DFT results

Zn₂Cd₂O₃S (P4/mmm, tetragonal) | optB88-vdW (remark: doubtful) | density of states within about 0.2 eV of the Fermi level: 0.108 states/eV per atom
AuCu3Ge4 (P2/m), -1.5% uniaxial strain along [100] | DFT-LDA | density of states within about 0.2 eV of the Fermi level: 0.338 states/eV per atom
CoNiGeSi (P21), +3% biaxial strain in the (010) plane, other dimensions held | GGA-PBEsol | density of states within about 0.2 eV of the Fermi level: 0.491 states/eV per atom | energy relative to the unstrained cell: 24.54 meV/atom | mean in-plane stress, positive in tension: 10.39 GPa
NaCl-type SnSb | AM05 | density of states within about 0.2 eV of the Fermi level: 0.432 states/eV per atom | mean Fermi velocity: 13.76 10⁵ m/s
NbTaMo₂ (Fm3̄m, cubic) | GGA-PBEsol | density of states within about 0.2 eV of the Fermi level: 0.586 states/eV per atom | mean Fermi velocity: 8.035 10⁵ m/s
MgCu₂SiO₄ (P3̄m1, trigonal) | GGA-PBE (remark: doubtful) | density of states within about 0.2 eV of the Fermi level: 0.358 states/eV per atom
Zr4C3N (Pm-3m) | GGA-PBEsol | density of states within about 0.2 eV of the Fermi level: 0.198 states/eV per atom
A15 Mo₃Ge (Pm3̄n, cubic), constrained to the Mo₃Si lattice | SCAN | density of states within about 0.2 eV of the Fermi level: 0.474 states/eV per atom
AuAlTe₂ (R3m, rhombohedral) | GGA-PBEsol | density of states within about 0.2 eV of the Fermi level: 0.205 states/eV per atom | mean Fermi velocity: 3.863 10⁵ m/s
ZrSSe (P6̄m2, hexagonal) | PBE+D3(BJ) (remark: doubtful) | density of states within about 0.2 eV of the Fermi level: 0.226 states/eV per atom
NiSe (F4̄3m, cubic), constrained to the CuSe lattice | GGA-PBEsol | density of states within about 0.2 eV of the Fermi level: 1.115 states/eV per atom | mean Fermi velocity: 4.828 10⁵ m/s | shear modulus (Hill average): 16.79 GPa | Young's modulus (Hill average): 46.34 GPa | elastic constant C11: 80.70 GPa | elastic constant C12: 56.36 GPa
TiPtSe₄ (P2/m, monoclinic) | vdW-DF-cx (remark: doubtful) | density of states within about 0.2 eV of the Fermi level: 0.220 states/eV per atom
TiTaRu₂ (P4/mmm, tetragonal) | GGA-PBE | density of states within about 0.2 eV of the Fermi level: 0.827 states/eV per atom | mean Fermi velocity: 2.989 10⁵ m/s
B2NAs (P-6m2), on the lattice of B2NP | DFT-LDA | density of states within about 0.2 eV of the Fermi level: 0.003 states/eV per atom
TiMo4 (R-3m), at 4 GPa | GGA-PBEsol | density of states within about 0.2 eV of the Fermi level: 0.891 states/eV per atom
TaTi₃Si₄ (Pmmm, orthorhombic), (100)-plane biaxial strain: +1.2% | DFT-LDA | density of states within about 0.2 eV of the Fermi level: 0.574 states/eV per atom | energy relative to the unstrained cell: 2.585 meV/atom | mean in-plane stress, positive in tension: 2.709 GPa
rock-salt NbC, constrained to the NbN lattice | r2SCAN+rVV10 | density of states within about 0.2 eV of the Fermi level: 0.332 states/eV per atom | mean Fermi velocity: 8.846 10⁵ m/s
RuPtMn₂ (F4̄3m, cubic) | AM05 (remark: not the ground state; doubtful) | density of states within about 0.2 eV of the Fermi level: 1.483 states/eV per atom | mean Fermi velocity: 2.266 10⁵ m/s | spin polarisation near the Fermi level: 10.97 % | largest spin moment on one atom: 2.806 μB
NbWS3Se (P3m1) | DFT-LDA | density of states within about 0.2 eV of the Fermi level: 0.456 states/eV per atom
TiIrCo2 (P4/mmm), +0.5% biaxial strain in the (110) plane | rSCAN | density of states within about 0.2 eV of the Fermi level: 0.975 states/eV per atom | mean Fermi velocity: 3.171 10⁵ m/s
MnFeSn (P6₃/mmc, hexagonal) | DFT-LDA | density of states within about 0.2 eV of the Fermi level: 1.176 states/eV per atom | spin polarisation near the Fermi level: -23.71 % | largest spin moment on one atom: 2.457 μB
VWSi₄ (Cmmm, orthorhombic) | GGA-PBEsol | density of states within about 0.2 eV of the Fermi level: 0.326 states/eV per atom
Hf₂SiC (P4/mmm, tetragonal) | r²SCAN | density of states within about 0.2 eV of the Fermi level: 0.135 states/eV per atom | shear modulus (Hill average): 105.6 GPa | Young's modulus (Hill average): 260.1 GPa | elastic constant C11: 304.9 GPa | elastic constant C12: 123.2 GPa | elastic constant C13: 60.45 GPa
MoSiC₂ (P3m1, trigonal), (0001)-plane biaxial strain: -0.75% | r²SCAN | density of states within about 0.2 eV of the Fermi level: 0.429 states/eV per atom | energy relative to the unstrained cell: 1.743 meV/atom | mean in-plane stress, positive in tension: -3.204 GPa
Zr3CN2 (P-3m1) | GGA-PBE | density of states within about 0.2 eV of the Fermi level: 0.309 states/eV per atom
Zr4WC5 (R-3m) | r²SCAN | density of states within about 0.2 eV of the Fermi level: 0.208 states/eV per atom
Ba₂ZrFeO₆ (Fm3̄m, cubic), P = 6 GPa | GGA-PBE (remark: doubtful) | density of states within about 0.2 eV of the Fermi level: 0.381 states/eV per atom | spin polarisation near the Fermi level: -99.95 % | largest spin moment on one atom: 1.659 μB
ZrSe₂ (I4₁/amd, tetragonal) | PBE+D3(BJ) | density of states within about 0.2 eV of the Fermi level: 0.089 states/eV per atom | energy relative to the P42/nmc structure: -85.47 meV/atom
FePt₂Ni₄ (R3̄m, rhombohedral), (0001)-plane biaxial strain: -1.6% | GGA-PBE | density of states within about 0.2 eV of the Fermi level: 1.332 states/eV per atom | spin polarisation near the Fermi level: -71.81 % | largest spin moment on one atom: 2.867 μB | energy relative to the unstrained cell: 8.819 meV/atom | mean in-plane stress, positive in tension: -7.309 GPa
CaGe2 (P6/mmm) | GGA-PBEsol | density of states within about 0.2 eV of the Fermi level: 0.387 states/eV per atom | mean Fermi velocity: 8.028 10⁵ m/s | energy relative to the P63mc structure: 97.19 meV/atom
MnTaC₂ (Amm2, orthorhombic) | GGA-PBE | density of states within about 0.2 eV of the Fermi level: 0.534 states/eV per atom | mean Fermi velocity: 3.421 10⁵ m/s | spin polarisation near the Fermi level: -36.99 % | largest spin moment on one atom: 0.911 μB
HfMoSe4 (P4/mmm) | GGA-PBE | density of states within about 0.2 eV of the Fermi level: 0.443 states/eV per atom | spin polarisation near the Fermi level: -11.53 % | largest spin moment on one atom: 1.713 μB